Q: What does r2SCAN's bands fitted to HSE06's (with spin-orbit coupling) give for wurtzite-kesterite Ag2ZnSiS4?
A: The electronic band gap used (HSE06 hybrid functional, spin-orbit effects included) is 2.95 eV.

Q: What does r2SCAN's bands fitted to HSE06's (with spin-orbit coupling) give for chalcopyrite MgSnAs2 (space group I-42d)?
A: The electronic band gap used (HSE06 hybrid functional, spin-orbit effects included) is 1.43 eV.

Q: What does r2SCAN's bands fitted to HSE06's (with spin-orbit coupling) give for orthorhombic Ca3AsN?
A: The electronic band gap used (HSE06 hybrid functional, spin-orbit effects included) is 1.64 eV.

Task: estimate the r2SCAN's bands fitted to HSE06's (with spin-orbit coupling) result for CuCd2GaTe4 (space group I-42m).
Answer: electronic band gap used (HSE06 hybrid functional, spin-orbit effects included) 1.26 eV

Q: What does r2SCAN's bands fitted to HSE06's (with spin-orbit coupling) give for BaCuScS3 (space group Cmcm)?
A: The electronic band gap used (HSE06 hybrid functional, spin-orbit effects included) is 1.76 eV.

Task: estimate the r2SCAN's bands fitted to HSE06's (with spin-orbit coupling) result for chalcopyrite CuGaTe2 (temperature: 300, bands: hse06, carriers: electrons, doping: 19).
Answer: electronic band gap used (HSE06 hybrid functional, spin-orbit effects included) 1.18 eV

Task: estimate the r2SCAN's bands fitted to HSE06's (with spin-orbit coupling) result for ordered Mg0.5Zn0.5SiSb2 (space group I-4).
Answer: electronic band gap used (HSE06 hybrid functional, spin-orbit effects included) 1.01 eV

Task: estimate the r2SCAN's bands fitted to HSE06's (with spin-orbit coupling) result for AlSiS (space group R-3m).
Answer: electronic band gap used (HSE06 hybrid functional, spin-orbit effects included) 1.47 eV

Task: estimate the r2SCAN's bands fitted to HSE06's (with spin-orbit coupling) result for CuZnGaSe3 (space group Cm) (temperature: 600, bands: hse06, carriers: electrons, doping: 19).
Answer: electronic band gap used (HSE06 hybrid functional, spin-orbit effects included) 1.22 eV

Q: What does r2SCAN's bands fitted to HSE06's (with spin-orbit coupling) give for Bi2Se3 (space group Pnma)?
A: The electronic band gap used (HSE06 hybrid functional, spin-orbit effects included) is 0.91 eV.

Task: estimate the r2SCAN's bands fitted to HSE06's (with spin-orbit coupling) result for Zn2OS (space group I-42d).
Answer: electronic band gap used (HSE06 hybrid functional, spin-orbit effects included) 2.48 eV

Task: estimate the r2SCAN's bands fitted to HSE06's (with spin-orbit coupling) result for LaCdAsO (space group P4/nmm) (temperature: 300, bands: hse06, carriers: holes, doping: 19).
Answer: electronic band gap used (HSE06 hybrid functional, spin-orbit effects included) 1.75 eV

Task: estimate the r2SCAN's bands fitted to HSE06's (with spin-orbit coupling) result for Cd5SeS4 (space group R3m).
Answer: electronic band gap used (HSE06 hybrid functional, spin-orbit effects included) 1.60 eV

Task: estimate the r2SCAN's bands fitted to HSE06's (with spin-orbit coupling) result for ordered MgTe0.75Se0.25 (space group P-4m2).
Answer: electronic band gap used (HSE06 hybrid functional, spin-orbit effects included) 2.79 eV